Computed values

- IrAl3 (C2/m), (010) surface, 4.4 Å film: LDA density of electronic states g(E) within roughly 0.2 eV on either side of the Fermi level 0.709 states/eV per atom
- tetragonal ordered CuS0.5Te0.5 (No. 99), two-dimensional structure, 3-layer stack: LDA density of electronic states g(E) within roughly 0.2 eV on either side of the Fermi level 0.631 states/eV per atom